Calculated properties

bare Cu(111), band of the C-O stretch of CO bonded to three Cu (one mode per cell) at the reacting site after the step Mo(CO)6 → Mo(CO)5* + CO*, 0.9 nm² cell / rev-vdW-DF2 (remark: such values missed their lab check in r2SCAN+rVV10; the product may have lower forms) / wave number (harmonic): 1834 1/cm
bare silver (111) substrate, band of the antisymmetric N-C stretch of CH3 bonded to N (mixed with the rock of CH3 bonded to N; one mode per cell) at the reacting site after the step SiMe3(NMe2) → SiMe3* + NMe2*, A_cell = 1.2 nm² / DFT-PBEsol (remark: such values missed their lab check in r2SCAN+rVV10; the product may have lower forms) / wave number (harmonic): 1142 1/cm
magnesium monoxide (Fm-3m, no. 225), C-on-O substitution (C(O)), charge +4, C3v symmetry, local vibrational mode: the highest of 2 / PBEsol at r2SCAN's lattice (remark: its lab check passed, but had no case like this) / wave number within the harmonic approximation: 940 1/cm
hydroxylated α-Al2O3(0001), with 15.3 bridging OH per nm², band of the antisymmetric Hf-O stretch of OH bonded to Hf (mixed with the bend of OH bonded to Hf; the higher in wavenumber of 2 such; one mode per cell) at the reacting site before the step O-H* + O-Hf(OH)3* → (O)2Hf(OH)2* + H2O (earlier: HfCl4 binds at O-H and loses Cl as HCl, then H2O replaces the grafted group's Cl with OH, releasing HCl (three times)), 1.4 nm² cell / DFT-PBEsol (remark: such values missed their lab check in r2SCAN+rVV10) / wave number (harmonic): 583 1/cm
otherwise H-terminated Si(110), band of the scissor of SiH2 bonded to C and Ge (one mode per cell) at the reacting site after the step SiH3CH3(g) → SiH2CH3* + H* (at two bonded surface atoms (bare Ge and bare Ge)), A_cell = 1.3 nm² / rev-vdW-DF2 (remark: the product may have lower forms) / wave number (harmonic): 904 1/cm
(101) surface of α-cristobalite SiO2 with 4.9 Q³ silanols/nm², band of the O-H stretch of weakly hydrogen-bonded OH bonded to Si (the lower in wavenumber of 2 such; 2 modes per cell) at the reacting site before the step O-H* + SiMe2(NMe2)2 → O-SiMe(NMe2)2* + CH4, A_cell = 1.6 nm² / rev-vdW-DF2 (remark: such values missed their lab check in r2SCAN+rVV10) / intensity-weighted harmonic frequency ΣI_iω_i/ΣI_i: 3539 1/cm
bare Ir(111), band of the symmetric N-C stretch of CH3 bonded to N (one mode per cell) at the reacting site after the step SiMe3* → SiMe2* + Me* (earlier: SiMe3(NMe2) dissociates at its bond to NMe2), 1.0 nm² cell / r2SCAN+rVV10 (remark: such values missed their lab check in r2SCAN+rVV10; the product may have lower forms) / wave number (harmonic): 917 1/cm / ν̃_harm with H replaced by ²H: 799 1/cm
hydroxylated hexagonal La2O3(0001) surface with 10.0 OH/nm², band of the O-H stretch of hydrogen-bonded OH bonded to Hf and two La (one mode per cell) at the reacting site before the step O-HfCl3* + H2O → O-HfCl2(OH)* + HCl (earlier: HfCl4 binds at O-H and loses Cl as HCl), A_cell = 1.2 nm² / DFT-PBEsol (remark: such values missed their lab check in r2SCAN+rVV10; one of several forms of this termination) / wave number (harmonic): 3056 1/cm
bare rhodium (111) substrate, band of the symmetric Mo-O stretch of O bonded to Mo and Rh (one mode per cell) at the reacting site after the step MoO2Cl2 → MoO2Cl* + Cl*, A_cell = 1.0 nm² / r2SCAN+rVV10 (remark: such values missed their lab check in r2SCAN+rVV10; the product may have lower forms) / wave number (harmonic): 822 1/cm
4H-SiC (P63mc), O on C's site next to Ti on Si's site, 4H polytype, charge -1, Cs symmetry, local vibrational mode: the only one, in a phonon gap / HSE06 at r2SCAN's lattice (remark: its lab check passed, but had no case like this) / wave number within the harmonic approximation: 649 1/cm
NH2/H-terminated GaN(10-10) (one NH2 on each surface Ga, one H on each surface N), band of the antisymmetric Hf-Cl stretch of Cl bonded to Hf (mixed with the skeletal bend at Ga bonded to four N; one mode per cell) at the reacting site after the step N-H* + HfCl4 → N-HfCl3* + HCl, A_cell = 1.0 nm² / DFT-PBEsol (remark: the product may have lower forms; less sure, as it couples to atoms that were held) / wave number (harmonic): 306 1/cm
HfZrO4 (Pc), C on O's site next to Sr on Hf's site, polar orthorhombic phase, Hf and Zr in alternate (001) planes, charge -1, at a 3-fold site of O, C1 symmetry, local vibrational mode: the highest of 2, mainly a stretch of O-C / DFT (r2SCAN) (remark: its lab check passed, but had no case like this) / wave number within the harmonic approximation: 877 1/cm / harmonic frequency with ¹³C substituted for ¹²C at the defect C atom: 858 1/cm / harmonic LVM frequency with one ¹⁶O located 1.47 Å from the defect C replaced by ¹⁸O: 858 1/cm
zinc blende gallium monophosphide, complex formed by a S-on-P substitution and a H interstitial (S(P)–H(i)), charge 0, C3v symmetry, further mode above the host's phonon bands: the 2nd highest of 2, largest on a P with 4 Ga and 1 H as neighbours / DFT (r2SCAN) / wave number within the harmonic approximation: 412 1/cm
amorphous InGaZnO4 surface model (OH coverage = 6.9 nm⁻²), band of the bend of OH bonded to two Zn (mixed with the bend of OH bonded to Ga and In; the lower in wavenumber of 2 such; one mode per cell) at the reacting site after the step O-H* + O-WF5* → (O)2WF4* + HF (earlier: WF6 binds at O-H and loses F as HF), A_cell = 1.2 nm² / r2SCAN+rVV10 (remark: such values missed their lab check in r2SCAN+rVV10; one small patch, and a learned potential made the glass; the product may have lower forms) / wave number (harmonic): 706 1/cm / ν̃_harm with H replaced by ²H: 502 1/cm
rhombohedral LaAlO3 (R-3c), Hf on Al's site next to interstitial H, charge +1, C1 symmetry, local vibrational mode: the highest of 4, an asymmetric La-H-La stretch / RPBE at r2SCAN's lattice (remark: may depend on the cell's size and k-points) / wave number within the harmonic approximation: 1135 1/cm
bare β-Ga2O3(010), gain peak (mostly the antisymmetric C-H stretch of CH3 bonded to Si) in the infrared difference spectrum (after less before, reacting groups only, field normal to the surface, 20 cm-1 line width) of the step SiMe3(NMe2) → SiMe3* + NMe2*, 1.4 nm² cell / r2SCAN+rVV10 (remark: such values missed their lab check in r2SCAN+rVV10; the product may have lower forms) / wave number (harmonic): 3078 1/cm
zinc-blende GaAs (F-43m), B on Ga's site next to interstitial H, charge +1, Cs symmetry, local vibrational mode: the highest of 6, mainly a stretch of As-H / PBEsol at r2SCAN's lattice (remark: the structure may be metastable in r2SCAN; rough, as the stretch pulls hard on its neighbours) / harmonic mode frequency ω (64-site supercell, Brillouin zone sampled at one point): 1946 1/cm
(0001)-oriented β-Si3N4 with 6.0 NH2 and 6.0 NH surface species per nm², band of the antisymmetric N-H stretch of hydrogen-bonded NH2 bonded to Hf and Si (mixed with the N-H stretch of weakly hydrogen-bonded NH2 bonded to Hf and Si; one mode per cell) at the reacting site after the step N-H* + HfI4 → N-HfI3* + HI, A_cell = 1.5 nm² / DFT-PBEsol (remark: such values missed their lab check in r2SCAN+rVV10; the product may have lower forms) / wave number (harmonic): 3362 1/cm
pristine InAs(110), band of the antisymmetric Si-C stretch of CH3 bonded to Si (mixed with the rock of CH3 bonded to Si; one mode per cell) at the reacting site after the step SiMe3(NMe2) → SiMe3* + NMe2*, A_cell = 1.6 nm² / rev-vdW-DF2 (remark: the product may have lower forms) / wave number (harmonic): 673 1/cm
calcium difluoride (Fm-3m, no. 225), complex formed by a Ca vacancy and a H interstitial (V(Ca)–H(i)), charge -1, C2v symmetry, local vibrational mode: the highest of 4, a bend or wag of H across its bonds to F and F / DFT (r2SCAN) / wave number within the harmonic approximation: 1421 1/cm / harmonic mode frequency ω (72-site supercell, Brillouin zone sampled at one point): 1414 1/cm / ω_harm (defect H → D): 1025 1/cm
2H-moly disulfide, complex formed by a F-on-S substitution and a N-on-S substitution (F(S)–N(S)), 2H polytype, at the measured lattice, charge -1, Cs symmetry, local vibrational mode: the highest of 5 / DFT-PBEsol / wave number within the harmonic approximation: 592 1/cm
hafnium(IV) oxide (Pca21, no. 29), complex formed by a C-on-O substitution and a C-on-O substitution (C(O)–C(O)), charge +4, at a 4-fold site of O, C1 symmetry, local vibrational mode: the 3rd highest of 4 / RPBE at r2SCAN's lattice (remark: its lab check passed, but had no case like this) / wave number within the harmonic approximation: 933 1/cm
bare molybdenum (110) substrate, band of the C-C stretch of CH3 bonded to C (mixed with the rock of CH3 bonded to C; the 2nd highest in wavenumber of 3 such; one mode per cell) at the reacting site after the step SiH3(NiPr2) → SiH3* + NiPr2*, A_cell = 1.1 nm² / r2SCAN+rVV10 (remark: such values missed their lab check in r2SCAN+rVV10; the product may have lower forms) / wave number (harmonic): 834 1/cm
Ge(111) with each topmost Ge atom capped by a single H, band of the Mo-Cl stretch of Cl bonded to Mo (mixed with the skeletal bend at Mo bonded to Cl, Ge and two O; one mode per cell) at the reacting site after the step Ge-H* + MoO2Cl2 → Ge-MoO2Cl* + HCl, A_cell = 1.2 nm² / rev-vdW-DF2 (remark: the product may have lower forms) / wave number (harmonic): 424 1/cm